At the PBE+D3(BJ) level, alpha-HgI2 (space group P42/nmc) (-2.4% biaxial strain in the (001) plane) shows an energy relative to the unstrained structure of 3.075 meV per atom and an average in-plane stress (σxx + σyy)/2 (tensile > 0) of -0.531 GPa. At the GGA-PBEsol level, rocksalt ScN (-2.25% biaxial strain in the (001) plane, other dimensions held) shows an energy relative to the unstrained structure of 21.10 meV per atom and an average in-plane stress (σxx + σyy)/2 (tensile > 0) of -13.91 GPa. According to GGA-PBE, MgZn5O6 (space group P3m1) (-1% biaxial strain in the (0001) plane) has an energy relative to the unstrained structure of 1.739 meV per atom and an average in-plane stress (σxx + σyy)/2 (tensile > 0) of -2.139 GPa. At the optB88-vdW level, SnGeO2 (space group P4/nmm) (+1% uniaxial strain along [110]) shows an energy relative to the unstrained structure of 0.998 meV per atom and a σ (uniaxial, tension positive) of 1.682 GPa. At the GFN1-xTB (tight binding) level, Mo3WS8 (space group Imm2) (+2% biaxial strain in the (010) plane, other dimensions held) (remark: doubtful: it relaxed to a cell whose proportions differ from the given one's by over 8%) shows an energy relative to the unstrained structure of 8.684 meV per atom and an average in-plane stress (σxx + σyy)/2 (tensile > 0) of 3.800 GPa. At the GFN1-xTB (tight binding) level, Al2PAs (space group R3m) (+1% uniaxial strain along [0001]) shows an energy relative to the unstrained structure of 0.740 meV per atom and a σ (uniaxial, tension positive) of 1.096 GPa. At the PET-MAD-S 1.6 (machine-learned potential) level, TiPtSi2 (space group P21/m) (+1.5% biaxial strain in the (001) plane) (remark: doubtful: it relaxed to a cell whose proportions differ from the given one's by over 8%) shows an energy relative to the unstrained structure of 1.616 meV per atom and an average in-plane stress (σxx + σyy)/2 (tensile > 0) of 1.138 GPa. According to GGA-PBE, YSc2N3 (space group P-3m1) (-0.8% biaxial strain in the (0001) plane) has an energy relative to the unstrained structure of 2.262 meV per atom and an average in-plane stress (σxx + σyy)/2 (tensile > 0) of -3.463 GPa. According to GGA-PBE, LiBaGaF6 (space group P-31c) (+1% uniaxial strain along [0001]) has an energy relative to the unstrained structure of 0.190 meV per atom and a σ (uniaxial, tension positive) of 0.585 GPa. According to MACE-MPA-0 (machine-learned potential), Al3B2P2As3 (space group R3m) (-3% biaxial strain in the (11-20) plane) has an energy relative to the unstrained structure of 16.62 meV per atom and an average in-plane stress (σxx + σyy)/2 (tensile > 0) of -4.787 GPa. At the GGA-PBE level, Ti2PtPdSi2 (space group Pmn21) (-2.4% uniaxial strain along [001]) shows an energy relative to the unstrained structure of 7.542 meV per atom and a σ (uniaxial, tension positive) of -6.741 GPa. At the GGA-PBE level, rutile GeO2 (space group P42/mnm) (-3% biaxial strain in the (001) plane) shows an energy relative to the unstrained structure of 19.68 meV per atom and an average in-plane stress (σxx + σyy)/2 (tensile > 0) of -11.11 GPa. At the PET-OMat-S (machine-learned potential) level, tetragonal Ba2CoSi2O7 (+1.5% shear strain between [110] and [001]) shows an energy relative to the unstrained structure of 0.453 meV per atom and a shear component of the stress tensor of 0.604 GPa. At the PBE+D3(BJ) level, Bi3Te2Se (space group P3m1) (-0.8% biaxial strain in the (0001) plane) shows an energy relative to the unstrained structure of 0.887 meV per atom and an average in-plane stress (σxx + σyy)/2 (tensile > 0) of -0.550 GPa. At the GGA-PBEsol level, ZnSiN2 (space group R-3m) (-3% biaxial strain in the (0001) plane, other dimensions held) shows an energy relative to the unstrained structure of 35.09 meV per atom and an average in-plane stress (σxx + σyy)/2 (tensile > 0) of -23.55 GPa. At the r2SCAN meta-GGA level, SnSiO4 (space group P2) (-2% uniaxial strain along [010]) shows an energy relative to the unstrained structure of 0.834 meV per atom and a σ (uniaxial, tension positive) of -0.646 GPa. At the PBE+D3(BJ) level, Sn3S5Se (space group Cm) (+1.5% shear strain between [100] and [010]) shows an energy relative to the unstrained structure of 0.315 meV per atom and a shear component of the stress tensor of 0.299 GPa. According to MEAM (force field), 21R-SiC (+1% uniaxial strain along [0001], other dimensions held) has an energy relative to the unstrained structure of 1.583 meV per atom and a σ (uniaxial, tension positive) of 4.863 GPa. At the GGA-PBE level, a two-dimensional (2D) nanosheet of GeS (+1.5% biaxial strain in its plane) (remark: doubtful: it relaxed to a cell whose proportions differ from the given one's by over 8%) shows an energy relative to the unstrained structure of 2.432 meV per atom and an average in-plane stress (tensile positive) of 0.636 N/m. At the SevenNet-l3i5+D3(BJ) (machine-learned potential) level, Ga4Se3S (space group P3m1) (+3.6% shear strain between [11-20] and [0001]) shows an energy relative to the unstrained structure of 0.559 meV per atom and a shear component of the stress tensor of 0.211 GPa. At the optB88-vdW level, HfPtSe3Te (space group P3m1) (-1% biaxial strain in the (0001) plane) shows an energy relative to the unstrained structure of 2.285 meV per atom and an average in-plane stress (σxx + σyy)/2 (tensile > 0) of -1.362 GPa. According to GGA-PBEsol, CsBSe3 (space group P21/c) (-1% uniaxial strain along [010]) has an energy relative to the unstrained structure of 0.172 meV per atom and a σ (uniaxial, tension positive) of -0.195 GPa. At the MACE-MPA-0 (machine-learned potential) level, Ba2RuVO6 (space group P4/mmm) (+1% uniaxial strain along [110]) shows an energy relative to the unstrained structure of 0.755 meV per atom and a σ (uniaxial, tension positive) of 1.839 GPa. At the r2SCAN meta-GGA level, PtPdNi2Ge4 (space group Pm) (+1% biaxial strain in the (001) plane) shows an energy relative to the unstrained structure of 1.968 meV per atom and an average in-plane stress (σxx + σyy)/2 (tensile > 0) of 2.142 GPa. According to GGA-PBE, Pb3STe2 (space group I4/mmm) (+1.6% biaxial strain in the (001) plane, other dimensions held) has an energy relative to the unstrained structure of 5.459 meV per atom and an average in-plane stress (σxx + σyy)/2 (tensile > 0) of 1.617 GPa. According to GGA-PBEsol, BaCaTi2O6 (space group P4/mmm) (+3% biaxial strain in the (001) plane) has an energy relative to the unstrained structure of 22.77 meV per atom and an average in-plane stress (σxx + σyy)/2 (tensile > 0) of 9.847 GPa. At the Stillinger-Weber (force field) level, CdHg5S6 (space group Pm) (-0.75% biaxial strain in the (001) plane) shows an energy relative to the unstrained structure of 1.037 meV per atom and an average in-plane stress (σxx + σyy)/2 (tensile > 0) of -0.895 GPa. According to GFN1-xTB (tight binding), In2GaN3 (space group P-3m1) (+2.25% biaxial strain in the (10-10) plane, other dimensions held) has an energy relative to the unstrained structure of 10.74 meV per atom and an average in-plane stress (σxx + σyy)/2 (tensile > 0) of 5.524 GPa. At the SevenNet-l3i5 (machine-learned potential) level, TaW3Si8 (space group Pmmm) (+2% biaxial strain in the (001) plane) shows an energy relative to the unstrained structure of 14.27 meV per atom and an average in-plane stress (σxx + σyy)/2 (tensile > 0) of 8.005 GPa. At the GGA-PBE level, Ba2SnPbO6 (space group Fm-3m) (+2% biaxial strain in the (001) plane) shows an energy relative to the unstrained structure of 8.464 meV per atom and an average in-plane stress (σxx + σyy)/2 (tensile > 0) of 4.465 GPa. At the PW91 level, TiRh (space group P4/mmm) (+2.4% biaxial strain in the (001) plane) (remark: doubtful) shows an energy relative to the unstrained structure of 6.486 meV per atom. According to r2SCAN meta-GGA, BeGeCTe (space group I212121) (-0.8% uniaxial strain along [100]) has an energy relative to the unstrained structure of 0.375 meV per atom and a σ (uniaxial, tension positive) of -0.818 GPa.